Calculated properties

We ran r2SCAN on the tetragonal BaMnIrAs2 (100) surface (I-4m2) (7.9 Å thick film) (remark: not the ground state) and found that its density of states within about 0.2 eV of the Fermi level is 0.396 states/eV per atom and its largest spin moment on one atom is 3.749 μB. We ran AM05 on the cubic CuPtSb (110) surface (F-43m) (8.6 Å thick film) and found that its density of states within about 0.2 eV of the Fermi level is 0.508 states/eV per atom. When the cubic Cr2FeAl (110) surface (F-43m) (8.0 Å thick film) is calculated with optB86b-vdW (remark: doubtful), the density of states within about 0.2 eV of the Fermi level is 0.898 states/eV per atom, the spin polarisation near the Fermi level is -34.12 % and the largest spin moment on one atom is 2.452 μB. We ran LDA on the tetragonal PuIn (110) surface (P4/mmm) (11.0 Å thick film) and found that its density of states within about 0.2 eV of the Fermi level is 3.330 states/eV per atom, its spin polarisation near the Fermi level is 81.77 % and its largest spin moment on one atom is 5.212 μB. We ran PBEsol on the tetragonal PtZn3 (100) surface (I4/mmm) (9.5 Å thick film) (remark: doubtful) and found that its density of states within about 0.2 eV of the Fermi level is 0.247 states/eV per atom. We ran r2SCAN on the orthorhombic Sr2Ga3 (001) surface (Cmcm) (8.6 Å thick film) and found that its density of states within about 0.2 eV of the Fermi level is 0.651 states/eV per atom. We ran vdW-DF-C09 on the monoclinic Pt2NiCu3 (110) surface (C2/m) (10.1 Å thick film) and found that its density of states within about 0.2 eV of the Fermi level is 0.852 states/eV per atom. When the tetragonal In4SbTe3 (100) surface (I4/mmm) (9.2 Å thick film) is calculated with SOGGA (remark: doubtful), the density of states within about 0.2 eV of the Fermi level is 0.407 states/eV per atom. We ran BEEF-vdW on an ultrathin sheet of monoclinic Hf2TaSSe5 (Cm) (2-layer slab) and found that its density of states within about 0.2 eV of the Fermi level is 0.330 states/eV per atom. When the cubic MgPtAgGa (110) surface (F-43m) (4.5 Å thick film) is calculated with r²SCAN+SOC (remark: doubtful), the density of states within about 0.2 eV of the Fermi level is 0.511 states/eV per atom. We ran HSE06 on SrAg2SbAs (P4/nmm) (remark: doubtful) and found that its density of states within about 0.2 eV of the Fermi level is 0.361 states/eV per atom. We ran vdW-DF3-opt1 on trigonal Cu3In2 (P-3m1) and found that its density of states within about 0.2 eV of the Fermi level is 0.243 states/eV per atom. When the tetragonal PdAu2In (100) surface (I-4m2) (8.2 Å thick film) is calculated with r2SCAN, the density of states within about 0.2 eV of the Fermi level is 0.379 states/eV per atom. When the (11-20) surface of Zr6AlO (R-3) (4.2 Å film) is calculated with r²SCAN+SOC, the density of states within about 0.2 eV of the Fermi level is 1.129 states/eV per atom. When the (11-20) surface of Y3Sc2 (R-3m) (5.1 Å film) is calculated with HSE06, the density of states within about 0.2 eV of the Fermi level is 1.650 states/eV per atom. When the orthorhombic Ti2Ni2GeSi (010) surface (Pmc21) (14.0 Å thick film) is calculated with PBEsol, the density of states within about 0.2 eV of the Fermi level is 0.690 states/eV per atom.